r²SCAN gives monoclinic Cs3HSe2O8 (space group C2/c) a second-order elastic constant C46 of 4.9 GPa.

r²SCAN gives tetragonal copper germanide (Cu2Ge) (space group P4/nmm) a second-order elastic constant C11 of 153 GPa, a second-order elastic constant C12 of 100 GPa, a second-order elastic constant C13 of 94.4 GPa, a second-order elastic constant C33 of 231 GPa, a second-order elastic constant C44 of 15.0 GPa and a second-order elastic constant C66 of 45.5 GPa.

r²SCAN+rVV10 predicts that monoclinic Co(IO3)2·4H2O (space group P21/c) has a H–O nearest-neighbor distance of 0.98 Å, an I–O nearest-neighbor distance of 1.81 Å and a Co–O nearest-neighbor distance of 2.00 Å.

r²SCAN+rVV10 predicts that monoclinic FrMgSbTe3 (space group P21/m) has a ΔEf of -0.8 eV per atom.